Simulation summary

Crystal; Case; Functional; Remark; Result
transition state in the aqueous cleavage of the Ge-Si bond of GeH-Si at a corner of a ten-atom cage cut from silicon and capped with H, as on a (111) face, with Si elsewhere (a cluster model of SiGe) by HF2⁻; "3 further explicit waters, etchant at 1 mol/L, direct path with no adduct; at this point: Ge-F forms, Ge-Si breaks and H transfer"; B3LYP-D4/C-PCM; -; "Ge–Si_LG distance (LG: leaving group) 3.526 Å; imag. freq. (abs. value) 93 1/cm; Ge-F distance (forming bond) 1.871 Å; forming bond–leaving group bond angle 173 degrees"
a-SiO₂ (4.1 OH/nm²); "reaction Ru(PhEt)(Et-chd) → Ru(PhEt)* + Et-chd (Ru(PhEt)(Et-chd) = (1-ethyl-1,4-cyclohexadiene)(ethylbenzene)ruthenium) at a full inhibitor layer of (dimethylamino)trimethylsilane (bound by SiMe3(NMe2) + H* → SiC3H9* + C2H7N; 2.8 per nm²), less one molecule per cell,, cell footprint 1.45 nm²"; ωB97M-V//r²SCAN+rVV10; "not checked against measurements; a spectator ligand has slipped on or left its metal; one patch of a glass that a learned potential made; the slab has a lower form"; overall reaction energy, separated reactants to separated products 1.97 eV
In(NMe2)3 adsorbed on hydroxylated wurtzite ZnO(0001), with 5.6 bridging OH per nm²; molecularly adsorbed at 0.92 per nm²; r²SCAN+rVV10; "not checked against measurements; the slab has an unscreened polarization field; counts from the monomer, though the vapour can be largely dimers; a bond of the surface opens"; adsorption energy, negative when adsorption is favourable -3.88 eV
gaseous nPrNH2; name: propylamine; PBE0-D3(BJ)//ωB97X-D3(BJ); -; "VIE 9.15 eV; adiabatic IP 8.46 eV"